First-principles data

Formula & Case & Theory & Remark & Result \\
\hline
substitutional chlorine impurity (Cl_O) in amorphous InGaZnO4 prepared by melt quenching at 3 K/ps & charge +1, as a chloride ion, with Cl bonded to Zn at 2.40 Å, In at 2.55 Å, Zn at 2.85 Å & DFT-r2SCAN & a learned potential made the glass & highest harmonic wavenumber of the defect with the host atoms frozen 272 cm⁻¹; Bader charge q_Bader of that Cl -0.66 e \\
substitutional fluorine impurity (F_O) in amorphous In-Ga-Zn-O of composition In:Ga:Zn = 1:4:1 & defect charge +1, fluoride anion with Ga–F bonds of 1.89 Å, 2.03 Å and 2.31 Å & DFT-r2SCAN & a learned potential made the glass & highest harmonic wavenumber of the defect with the host atoms frozen 470 cm⁻¹; Bader charge q_Bader of that F -0.80 e \\
interstitial Cl in amorphous In-Ga-Zn oxide (In:Ga:Zn = 1:2:1) & charge -1, as a chloride ion, with Cl bonded to Zn at 2.27 Å, Zn at 2.67 Å & DFT-r2SCAN & a learned potential made the glass & highest harmonic wavenumber of the defect with the host atoms frozen 282 cm⁻¹; Bader charge q_Bader of that Cl -0.69 e \\